Ti-site Nb in Cu<sub>2</sub>TiSe<sub>3</sub> (space group C2/m) was studied in DFT-HSE06 (remark: further charges may be stable), where its transition level above valence band (+1/0) equals 0.38 eV and its transition level below conduction band (+1/0) equals 0.46 eV.
Within r2SCAN+U, NiAlIrO<sub>6</sub> (space group P-31c) is found to have a field gradient Vzz (Ni) of 0.18 ×10²¹ V/m², a quadrupole coupling size (Ni) of 0.717 MHz, a highest NQR line (Ni) of 0.359 MHz and a field gradient Vzz (Al) of 0.19 ×10²¹ V/m².
Within r2SCAN+rVV10, wurtzite mercury telluride (space group P6<sub>3</sub>mc) is found to have a field gradient Vzz (Hg) of 0.28 ×10²¹ V/m², a field gradient's asymmetry (Hg) of 0.00, a quadrupole coupling size (Hg) of 2.62 MHz and a highest NQR line (Hg) of 1.31 MHz.
CuGaBrCl<sub>3</sub> (space group P1) was studied in r2SCAN+rVV10, where its rms displacement at 298 K (Cu, a) equals 0.190 Å, its rms displacement at 298 K (Cu, b) equals 0.182 Å, its rms displacement at 298 K (Cu, c) equals 0.178 Å, its rms displacement at 298 K (Ga, a) equals 0.141 Å, its rms displacement at 298 K (Ga, b) equals 0.139 Å and its rms displacement at 298 K (Ga, c) equals 0.129 Å.
Within r2SCAN + spin-orbit coupling, conduction electrons in Y<sub>2</sub>Ti<sub>4</sub>O<sub>11</sub> (space group C2/c) (remark: The electrons are so heavy that they may hop rather than move in bands, which the calculation assumes) is found to have a highest power factor over relaxation time (300 K) of 7.1 ×10¹⁰ W/(m K² s), a highest power factor over relaxation time (600 K) of 7.5 ×10¹⁰ W/(m K² s) and a highest power factor over relaxation time (900 K) of 7.6 ×10¹⁰ W/(m K² s).
MnOF2 (space group P21/c) was studied in r2SCAN+U, where its magnetic moment equals 0.00 μB per atom.
Within r2SCAN+rVV10, CsHgAsSe3 (space group P21/c) is found to have a quadrupole coupling size (Hg) of 425 MHz and a highest NQR line (Hg) of 213 MHz.
amorphous Al0.7Ta0.3O1.8 on GaN was studied in DFT-r2SCAN (remark: a learned potential made the glass), where its insulator density equals 4.653 g/cm³ and its insulator's optical permittivity equals 3.093.
Within GW (G₀W₀@r2SCAN), wurtz-stannite Ag<sub>2</sub>CdSnS<sub>4</sub> is found to have a computed band gap of 1.63 eV.
RbCdVCl<sub>6</sub> (space group C2) was studied in r2SCAN + spin-orbit coupling, where its orbital moments (spins along [−0.21 0 1], V) equals -0.035 μB.
Within r2SCAN+U, SrNi<sub>2</sub>TeO<sub>6</sub> (space group R3) is found to have a rms displacement along one axis at 0 K (Ni) of 0.041 Å.
Within r2SCAN+rVV10, Li<sub>2</sub>Sn(OH)<sub>6</sub>·2H<sub>2</sub>O (space group P2<sub>1</sub>/c) (T = 300 K) is found to have a lattice thermal conductivity (b) of 4.0 W/(m K).
SrPtAuBi<sub>2</sub> (space group P2<sub>1</sub>/m) was studied in r2SCAN+rVV10, where its field gradient Vzz (Au) equals 4.78 ×10²¹ V/m², its field gradient's asymmetry (Au) equals 0.55, its quadrupole coupling size (Au) equals 63.3 MHz and its highest NQR line (Au) equals 33.2 MHz.
Within r2SCAN+rVV10, the tetragonal CuGaS<sub>2</sub>(110)/cubic Si(110) interface is found to have an interface dipole of -0.14 eV.
Within DFT-r2SCAN, the Mössbauer signal from 193Ir nuclei in MnIrZn<sub>2</sub> (space group I4/mmm) is found to have a quadrupole splitting (Ir) of 0.41 mm/s, a field gradient Vzz (Ir) of 2.65 ×10²¹ V/m² and a field gradient's asymmetry (Ir) of 0.00.
W-site Cr in a-W<sub>0.25</sub>O<sub>0.75</sub> was studied in DFT-HSE06 (remark: this method missed its lab check; a learned potential made the glass; only 3 of 6 sites gave a value), where its standard deviation over sites of the vertical level above valence band (charge -2 to -3) equals 0.67 eV.